First-principles data

| crystal | symmetry | case | functional | result |
|---|---|---|---|---|
| SeO₂ | Pmc2₁ | biaxial ε∥ = -2%, (010) plane | HSE06+D3 | calculated smallest direct gap 5.609 eV; median energy of the optical transitions 9.200 eV; energy relative to the unstrained cell 3.356 meV/atom; mean in-plane stress, positive in tension -1.670 GPa |
| CuBSi4N4 | P-43m | - | CAM-B3LYP | calculated smallest direct gap 3.791 eV |
| Zn₄SeTe₂S | Cm | uniaxial strain ∥ [001]: +1.6% | DSH | calculated smallest direct gap 2.054 eV |
| RbKSrCr₂O₈ | R3m | (0001) plane strained biaxially by +4.5%, remaining dimensions unchanged | DD-PBE0 | calculated smallest direct gap 6.406 eV |